{"formula": "uncovered (0001) face of cobalt", "case": "C atom (bonded to 3 H and Si; one of 3 alike) of intact adsorbed SiMe3(NMe2), coverage 1.19 per nm²", "xc": "RPBE ΔSCF on r2SCAN+rVV10 geometries", "remark": "not checked against measurements; the hole is probably overscreened in this small cell", "C 1s binding energy plus the adsorbate-free surface's work function, minus the 1s binding energy of C bonded to 3 H and one Si in gas-phase Me3SiNMe2 [eV]": -0.77}
{"formula": "initially bare AlN(10-10) surface at HCl coverage of 4.3 nm⁻²", "case": "removal of one surface atom as AlCl3(g), 0.93 nm² cell", "xc": "RPBE//r2SCAN+rVV10", "remark": "not checked against measurements; an upper bound", "energy required for removal at the least strongly held site found, any ligands being taken from the surface [eV]": 5.54}
{"formula": "amorphous In-Ga mixed oxide with a molar In-to-Ga ratio of 1:5", "case": "Ga atom (bonded to 5 O at 1.89 to 2.10 Å), defect-free, quenched sample 1", "xc": "r2SCAN", "remark": "such values missed their lab check; a learned potential made the glass", "⁷¹Ga C_Q [MHz]": 11.2, "electric field gradient asymmetry parameter": 0.84}
{"formula": "SiH3N(CH3)2(a) → N(CH3)2(a) + SiH3(a) at the Si-terminated WSi2(112) surface, tetragonal polymorph", "xc": "optB88-vdW//rev-vdW-DF2", "remark": "not checked against measurements", "reaction energy E_rxn, non-interacting separate adsorbates [eV]": -0.61}
{"formula": "clean InAs (110)", "case": "reaction Al (adatom) + In (top layer) → Al (top layer) + In (adatom) (an adatom's exchange into the top layer), 1.57 nm² cell", "xc": "rev-vdW-DF2//r2SCAN+rVV10", "remark": "not checked against measurements; its electronic state is in doubt", "reaction energy (ΔE_rxn) [eV]": -0.83}
{"formula": "Y-doped layered hexagonal Al0.67Sc0.33N (4.17% of cation sites, layers held flat)", "case": "stress-free, one quasi-random Al30Sc16Y2N48 cell", "xc": "r2SCAN+rVV10", "remark": "not checked against measurements", "energy relative to the wurtzite-type (B4) structure [meV per formula unit]": 86.7}
{"formula": "clean (0001) facet of Ru", "case": "tetrakis(tert-butoxo)hafnium adsorbed on a full inhibitor layer of pyridine (bound by pyridine → pyridine*; 2.5 per nm²), 1.57 nm² cell", "xc": "r2SCAN+rVV10", "min. d(H···H) between adsorbate and inhibitor [Å]": 2.03, "z-position of the precursor Hf relative to the top heavy atom of the undisturbed layer [Å]": 3.7, "adsorbate net charge from Bader analysis [e]": 0.00}
{"formula": "elemental silicon-I", "case": "Zn–Cu complex (Zn(Si)–Cu(i)), charge 0, spin 1/2, about Cs symmetry, nucleus: Si with 3 Si at 2.34 to 2.36 Å, 1 Cu at 2.53 Å and 1 Zn at 2.55 Å, with the most spin, mean of 2 alike", "xc": "HSE06", "remark": "the isotropic part lacks core polarization", "isotropic hyperfine interaction with the ²⁹Si nucleus [MHz]": -70.3, "axial spin-dipolar term b of the ²⁹Si A-tensor (A∥ = a_iso + 2b) [MHz]": -22.7}
{"formula": "NiSi", "sg": "Pnma", "case": "free-standing 0.51 nm thick (100) film, 8 atomic layers, both faces Si-terminated and cut 0.87 Å above the next Ni layer", "xc": "PBEsol on rescaled r2SCAN geometries", "density of states at the Fermi level [states/(eV atom)]": 0.664}
{"formula": "CH2CHCH2 + O → CH2CHCH + OH reaction with all species adsorbed on Rh(111)", "xc": "rev-vdW-DF2", "transition-state C–H bond length for the bond being broken [Å]": 1.45, "length of the forming H-O bond in the transition state [Å]": 1.30, "magnitude of the imaginary vibrational wavenumber at the saddle point, slab kept rigid [cm^-1]": 1641, "net Bader charge on the adsorbate in the activated complex [e]": -0.84, "ΔZPE‡ (forward) [eV]": -0.20}
{"formula": "a-SiO2 (4.1 OH/nm²)", "case": "band of the skeletal bend at N bonded to two C and Hf (mixed with the skeletal bend at Hf bonded to three N and O; 2 modes per cell) at the reacting site after the step O-H* + Hf(NEtMe)4 → O-Hf(NEtMe)3* + HNEtMe, 1.5 nm² cell", "xc": "r2SCAN+rVV10", "remark": "such values missed their lab check in r2SCAN+rVV10; one small patch, and a learned potential made the glass; the product may have lower forms; less sure, as it couples to atoms that were held", "intensity-weighted average harmonic wavenumber [cm^-1]": 425, "harmonic band position after H → D exchange [cm^-1]": 386}
{"formula": "TeBr + O⁺ + 2e⁻ channel in the electron ionization of gas-phase TeOBr", "xc": "PBE0-D3(BJ)//ωB97X-D3(BJ)", "remark": "not checked against measurements", "thermochemical onset at 0 K [eV]": 17.32}
{"formula": "oxygen vacancy in amorphous InGaZnO4 (cooling rate 270 K/ps)", "case": "168-atom sample no. 3", "xc": "HSE06", "remark": "a learned potential made the glass; not checked against measurements; the RPA puts such levels lower in energy", "trap depth below E_C of the (+2/0) level, with the energetically preferred site taken for each charge [eV]": 0.15}
{"formula": "α-Al2O3 (surface orientation (0001), no adsorbates)", "case": "ordered monolayer of the phosphonic acid C6H6F9O3P (R-PO(OH)2 → RPO3H* + H*, R = 1H,1H,2H,2H-perfluorohexyl, H* on a surface anion), 3.41 molecules per nm², 2 per cell", "xc": "rev-vdW-DF2", "remark": "this kind of calculation missed its lab check; such changes were mostly too negative; protons moved, so the layer isn't quite the equation's product; includes a rearrangement of the surface", "coating-induced vacuum level shift without band bending [eV]": 2.04}
{"formula": "amorphous Ga-Zn mixed oxide with a molar Ga-to-Zn ratio of 1:1", "case": "O atom (bonded to 4 Zn; 3.03 Å from the defect) at interstitial H (charge -1; as H on metal; nearest metals Zn at 1.6 Å, Zn at 1.9 Å, Ga at 2.2 Å, Ga at 3.0 Å and Ga at 3.1 Å)", "xc": "LAK on r2SCAN geometries", "remark": "such values missed their lab check; a learned potential made the glass; usually not the lowest form at this charge", "nuclear quadrupole coupling constant C_Q of ¹⁷O [MHz]": 2.04}
{"formula": "gas-phase dissociative ionization e⁻ + HfCl3(acac) → HfCl2(acac) + Cl⁺ + 2 e⁻", "case": "acac: acetylacetonato", "xc": "ωB97M-V//ωB97X-D3(BJ)", "remark": "not checked against measurements", "thermochemical onset at 0 K [eV]": 17.40}